Calculated properties

oldhamite (CaS); HSEsol; magnetization M 0.00 μB per atom
Rb₂SbBrCl₄ (Cm); r²SCAN+rVV10; magnetization M 0.00 μB per atom
cotunnite PbCl₂; GGA-PBE; magnetization M 0.00 μB per atom
RbInSn₂Se₆ (P1); r²SCAN; magnetization M 0.00 μB per atom
Li₂MgNiH₄ (I4̄); r²SCAN; magnetization M 0.00 μB per atom
NaScTeSe (P3m1); r²SCAN+rVV10; magnetization M 0.00 μB per atom
CuBe₈C₄ (Pm3̄m); r²SCAN+rVV10; magnetization M 0.00 μB per atom
Ba₃Fe₄Ni₂As₆ (C2/m); r²SCAN; magnetization M 0.00 μB per atom
Cs2AgNbSe4 (Fddd); HSE06; magnetization M 0.00 μB per atom
LaTi3Bi4 (Fmmm); GGA-PBE; magnetization M 0.00 μB per atom
ZrBe₂Si₂ (I4/mmm); r²SCAN; magnetization M 0.00 μB per atom
perovskite KNiF3 (Pm-3m); r²SCAN+U; magnetization M 0.00 μB per atom
ferroelectric RbH2PO4 (Fdd2); HSE06; magnetization M 0.00 μB per atom
CoScN (P4/nmm); r²SCAN; magnetization M 0.00 μB per atom
VCrP (Pnma); GGA-PBE; magnetization M 0.00 μB per atom
rhombohedral GeTe; r²SCAN+D4; magnetization M 0.00 μB per atom
NaH (F4̄3m); r²SCAN; magnetization M 0.00 μB per atom
Ruddlesden-Popper Ba₂ZrO₄ (I4/mmm); HSE06; magnetization M 0.00 μB per atom
Na₂AgAlP₂ (Ibam); HSE06; magnetization M 0.00 μB per atom
Y₃MnAu₅ (R3̄); GGA-PBE; magnetization M 0.00 μB per atom
RbCaBrCl₂ (P4mm); r²SCAN+rVV10; magnetization M 0.00 μB per atom
Pd₂AuZn (P4/mmm); r²SCAN; magnetization M 0.00 μB per atom
CoIr3 (Pm-3m); r²SCAN; magnetization M 0.00 μB per atom
KCuFeF6 (Cc); HSE06; magnetization M 0.00 μB per atom
CoPt₃O₆ (Cmmm); HSE06; magnetization M 0.00 μB per atom
MnTiI₅ (Ama2); r²SCAN+U; magnetization M 0.00 μB per atom
KFeO(TeO₃) (P3); r²SCAN+rVV10; magnetization M 0.00 μB per atom
CeOF₂ (Pna2₁); r²SCAN; magnetization M 0.00 μB per atom
beta-ScO(OH); r²SCAN0; magnetization M 0.00 μB per atom
Cs₂KBiF₆ (I4/m); r²SCAN; magnetization M 0.00 μB per atom
CsBi₂Br₇ (P4₂/m); HSEsol; magnetization M 0.00 μB per atom
TlMo₃Se₃ (P6₃/m); GGA-PBEsol; magnetization M 0.00 μB per atom